We ran the learned potential PET-MAD, at its own relaxed structure and not DFT's on Cu$_4$CsO$_4$ (P$\bar{6}$m2, no. 187) and found that its volume after relaxation with a machine-learning potential only is 16.25 Å^3/atom, its formation energy after relaxation with a machine-learned potential only is -0.659 eV/atom and its distance to the convex hull for the structure optimised solely with a machine-learnt potential is 189 meV per atom.

We ran a learned potential, which relaxed it where DFT didn't on Pb$_2$LiO$_2$Br (Cm, no. 8) and found that its volume after relaxation with a machine-learning potential only is 21.12 Å^3/atom, its formation energy after relaxation with a machine-learned potential only is -1.349 eV/atom and its distance to the convex hull for the structure optimised solely with a machine-learnt potential is 20 meV per atom.

We ran a learned potential, which relaxed it where DFT didn't on Zr$_3$CrO$_9$ (P$\bar{3}$, no. 147) and found that its volume after relaxation with a machine-learning potential only is 14.10 Å^3/atom, its formation energy after relaxation with a machine-learned potential only is -3.063 eV/atom and its distance to the convex hull for the structure optimised solely with a machine-learnt potential is 38 meV per atom.

When Ni$_2$W$_5$Ti$_3$ (P4/mmm, no. 123) is calculated with a learned potential, which relaxed it where DFT didn't, the volume after relaxation with a machine-learning potential only is 14.95 Å^3/atom, the formation energy after relaxation with a machine-learned potential only is -0.128 eV/atom and the distance to the convex hull for the structure optimised solely with a machine-learnt potential is 45 meV per atom.

When Ni$_9$Ti$_6$Hf$_2$Si$_2$ (P$\bar{6}$m2, no. 187) is calculated with the learned potential PET-OMATPES, at its own relaxed structure and not DFT's, the volume after relaxation with a machine-learning potential only is 13.23 Å^3/atom, the formation energy after relaxation with a machine-learned potential only is -0.527 eV/atom and the distance to the convex hull for the structure optimised solely with a machine-learnt potential is 49 meV per atom.

We ran a learned potential, which relaxed it where DFT didn't on BiGaF6 (R3) and found that its volume after relaxation with a machine-learning potential only is 11.25 Å^3/atom, its formation energy after relaxation with a machine-learned potential only is -2.538 eV/atom and its distance to the convex hull for the structure optimised solely with a machine-learnt potential is 120 meV per atom.

We ran a learned potential, which relaxed it where DFT didn't on ordered Cs$_{0.5}$Na$_{0.5}$AlO$_2$ (C2, no. 5) and found that its volume after relaxation with a machine-learning potential only is 14.72 Å^3/atom, its formation energy after relaxation with a machine-learned potential only is -2.852 eV/atom and its distance to the convex hull for the structure optimised solely with a machine-learnt potential is 78 meV per atom.

We ran a learned potential, which relaxed it where DFT didn't on As$_4$S$_7$ (P$\bar{1}$, no. 2) and found that its volume after relaxation with a machine-learning potential only is 24.06 Å^3/atom, its formation energy after relaxation with a machine-learned potential only is -0.081 eV/atom and its distance to the convex hull for the structure optimised solely with a machine-learnt potential is 86 meV per atom.

We ran the learned potential PET-OMATPES, at its own relaxed structure and not DFT's on Be$_3$EuCaO$_5$ (P1, no. 1) and found that its volume after relaxation with a machine-learning potential only is 11.44 Å^3/atom, its formation energy after relaxation with a machine-learned potential only is -2.851 eV/atom and its distance to the convex hull for the structure optimised solely with a machine-learnt potential is 202 meV per atom.

We ran a learned potential, which relaxed it where DFT didn't on RuSrO$_2$N (Pnma, no. 62) and found that its volume after relaxation with a machine-learning potential only is 12.01 Å^3/atom, its formation energy after relaxation with a machine-learned potential only is -1.306 eV/atom and its distance to the convex hull for the structure optimised solely with a machine-learnt potential is 348 meV per atom.

When VSi2O6 (C2/m) is calculated with a learned potential, which relaxed it where DFT didn't, the volume after relaxation with a machine-learning potential only is 12.18 Å^3/atom, the formation energy after relaxation with a machine-learned potential only is -2.909 eV/atom and the distance to the convex hull for the structure optimised solely with a machine-learnt potential is 45 meV per atom.

We ran a learned potential, which relaxed it where DFT didn't on Fe$_2$Ag$_7$O$_2$Cl$_9$ (I4/mmm, no. 139) and found that its volume after relaxation with a machine-learning potential only is 20.44 Å^3/atom, its formation energy after relaxation with a machine-learned potential only is -0.843 eV/atom and its distance to the convex hull for the structure optimised solely with a machine-learnt potential is 36 meV per atom.

We ran the learned potential PET-OMATPES, at its own relaxed structure and not DFT's on VZr$_2$H$_6$ (I4/mmm, no. 139) and found that its volume after relaxation with a machine-learning potential only is 8.34 Å^3/atom, its formation energy after relaxation with a machine-learned potential only is -0.486 eV/atom and its distance to the convex hull for the structure optimised solely with a machine-learnt potential is 12 meV per atom.

When B$_2$H$_2$S$_3$ (P$\bar{1}$, no. 2) is calculated with a learned potential, which relaxed it where DFT didn't, the volume after relaxation with a machine-learning potential only is 16.87 Å^3/atom, the formation energy after relaxation with a machine-learned potential only is -0.282 eV/atom and the distance to the convex hull for the structure optimised solely with a machine-learnt potential is 146 meV per atom.

When MnLiC$_3$N$_3$ (R$\bar{3}$, no. 148) is calculated with a learned potential, which relaxed it where DFT didn't, the volume after relaxation with a machine-learning potential only is 13.27 Å^3/atom, the formation energy after relaxation with a machine-learned potential only is -0.118 eV/atom and the distance to the convex hull for the structure optimised solely with a machine-learnt potential is 227 meV per atom.

When ordered Hf$_{1.5}$Ti$_{0.5}$Te (C2/m, no. 12) is calculated with the learned potential PET-MAD, at its own relaxed structure and not DFT's, the volume after relaxation with a machine-learning potential only is 23.04 Å^3/atom, the formation energy after relaxation with a machine-learned potential only is -0.554 eV/atom and the distance to the convex hull for the structure optimised solely with a machine-learnt potential is 33 meV per atom.